Mo4WAl (space group C2/m, no. 12) by rev-vdW-DF2 -> calculated band gap 0.00 eV
Ca8Rh (space group Fm-3m, no. 225) by PET-OMat-S (machine-learned potential) -> longitudinal speed of sound in a polycrystal 3.834 km/s, transverse speed of sound in a polycrystal 2.054 km/s, elastic Debye temperature 202.1 K
HfZrPtSe6 (space group P3m1, no. 156), P incorporated on the Se sublattice (P(Se)) (site 6 of 6), 1-in-24 replacement by r2SCAN+rVV10 -> lattice constant a 3.747 Å, lattice constant c 17.66 Å, mean distance from the doped site to its 3 nearest neighbours 2.366 Å, change in volume per atom -1.061 %
Ba3Cr2S6 (space group R-3c, no. 167), Cs incorporated on the Ba sublattice (Cs(Ba)), 1-in-12 replacement by DFT-PBEsol (remark: not the ground state) -> substitution energy 2.60 eV
BaIrGa2(10-10) slab (space group P6_3/mmc, no. 194), film 11.1 angstroms in thickness by r2SCAN+D3(BJ)-ATM+SOC -> surface energy 1.14 J/m2
θ-TaN by hybrid DFT (HSE06) -> density of states within about 0.4 eV of the Fermi level 0.025 states/eV per atom
4H(b)-TaSe2, Ti incorporated on the Ta sublattice (Ti(Ta)) (site 2 of 2), 1-in-12 replacement by rVV10 -> density of states within about 0.4 eV of the Fermi level 0.556 states/eV per atom, spin polarisation near the Fermi level 2.01 %
Fe2PtPdNi2(110) slab (space group P4/mmm, no. 123), film 7.4 angstroms in thickness by hybrid DFT (HSE06) (remark: doubtful) -> work function 4.45 eV